InGaZnO4 in the amorphous phase, In atom (with a share of the trapped electrons; neighbours O at 2.14, 2.18 and 2.24 Å; nearest metal Zn at 2.94 Å; 2.59 Å from the defect) at interstitial H (charge -1; as a hydroxyl; nearest metals Zn at 2.4 Å, In at 2.6 Å, In at 2.6 Å, Zn at 2.8 Å and In at 3.2 Å); LAK ΔSCF on r2SCAN geometries (remark: not checked against measurements; a learned potential made the glass; it may ionize in a larger cell; metals trap two of the electrons, and in HSE06 such forms are almost never as stable as charge +1; includes a lasting rearrangement of the glass; without the cell's charged background, about 0.2 eV higher per unit of positive charge); In 3d core-level shift (CLS) from the mean In binding energy in the pristine film -0.88 eV
In-Zn-O in the amorphous phase (In:Zn at. ratio 1:1), In atom (with a share of the trapped electrons; neighbours O at 2.12, 2.13, 2.17, 2.23 and 2.28 Å; nearest metal Zn at 2.82 Å; 2.1 Å from the defect) at an O vacancy (charge 0; the missing O was bonded to 3 In and 1 Zn; nearest metals Zn at 1.9 Å, In at 2.1 Å, In at 2.2 Å, In at 2.7 Å and Zn at 3.3 Å); r2SCAN ΔSCF (remark: not checked against measurements; a learned potential made the glass; the structure isn't a minimum in HSE06; it may ionize in a larger cell); In 3d core-level shift (CLS) from the mean In binding energy in the pristine film -0.26 eV
bixbyite In2O3 [Ia-3, cubic], Rh dopant on an In site, charge 0, on the In site with 6 O at 2.18 Å, atom: In with 6 O at 2.14 to 2.22 Å, 3.3 Å from the defect; PBEsol ΔSCF on r2SCAN geometries (remark: such values missed their lab check, which had only other elements); In 3d core-level shift relative to the same site in the perfect crystal -0.11 eV; ΔE_B(In 3d) relative to the perfect-crystal In site average -0.10 eV
a-InGaZnO (In:Ga:Zn = 1:1:4), In atom (with a share of the trapped electrons; neighbours O at 2.17, 2.20, 2.23, 2.27 and 2.57 Å; nearest metal Ga at 2.82 Å; 1.77 Å from the defect) at an O vacancy (charge 0; the missing O was bonded to 1 In, 1 Ga and 1 Zn; nearest metals Ga at 1.4 Å, In at 1.8 Å, Zn at 2.5 Å, In at 3.5 Å and In at 3.5 Å); r2SCAN ΔSCF (remark: not checked against measurements; a learned potential made the glass); In 3d core-level shift (CLS) from the mean In binding energy in the pristine film -0.26 eV
a-InGaZnO (In:Ga:Zn = 3:1:2), In atom (neighbours O at 2.06, 2.11, 2.15, 2.22 and 2.25 Å; nearest metal Zn at 3.21 Å), melt-quench model no. 5, without defects; LAK ΔSCF on r2SCAN geometries (remark: not checked against measurements; a learned potential made the glass); In 3d core-level shift (CLS) from the mean In binding energy in the pristine film 0.19 eV
a-InGaZnO (In:Ga:Zn = 2:1:1), In atom (neighbours O at 2.09, 2.10, 2.15, 2.16, 2.19 and 2.58 Å; nearest metal Zn at 3.03 Å), melt-quench model no. 7, without defects; r2SCAN ΔSCF (remark: not checked against measurements; a learned potential made the glass); In 3d core-level shift (CLS) from the mean In binding energy in the pristine film -0.30 eV
cubic InP [F-43m, cubic], vacant P site, charge +3, atom: In with 3 P at 2.49 Å, 3.1 Å from the defect; HSE06 ΔSCF on r2SCAN geometries (remark: such values missed their lab check, which had only other elements; one k-point can split like atoms by about 0.3 eV); In 3d binding energy shift with respect to the pristine bulk 1.34 eV
In-Ga-O in the amorphous phase (In:Ga at. ratio 3:1), In atom (neighbours O at 2.05, 2.06, 2.28, 2.34 and 2.55 Å; H at 1.88 Å; nearest metal In at 3.19 Å; 1.8 Å from the defect) at an O vacancy holding two H (charge +2; as one H on metal and a hydroxyl; the missing O was bonded to 3 In; nearest metals In at 1.8 Å, In at 2.2 Å, In at 2.3 Å, In at 3.7 Å and In at 3.7 Å); r2SCAN ΔSCF (remark: not checked against measurements; a learned potential made the glass; without the cell's charged background, about 0.2 eV higher per unit of positive charge); In 3d core-level shift (CLS) from the mean In binding energy in the pristine film 0.47 eV
a-InGaZnO (In:Ga:Zn = 10:1:1), metal with a share of the trapped electrons at interstitial H (charge -1; with two electrons trapped on metals); LAK ΔSCF on r2SCAN geometries (remark: not checked against measurements; a learned potential made the glass; without the cell's charged background, about 0.2 eV higher per unit of positive charge; most sites may ionize in a larger cell; some sites aren't minima in HSE06; most sites include a lasting rearrangement of the glass; most sites are probably less stable than at charge +1); In 3d ⟨ΔE_b⟩ over 23 In sites (zero at the mean In binding energy of the film without defects) -0.38 eV; In 3d BE shift vs. the defect-free film's In mean (lowest of 23 In sites) -1.01 eV; In 3d chemical shift with respect to the average In 3d binding energy in the defect-free film, highest of 23 sites where that atom is indium -0.08 eV; average In 3d binding energy shift of the 7 In atoms coordinated by 3 O, with respect to the In average in the defect-free film -0.47 eV; average In 3d binding energy shift of the 14 In atoms coordinated by 4 O, with respect to the In average in the defect-free film -0.31 eV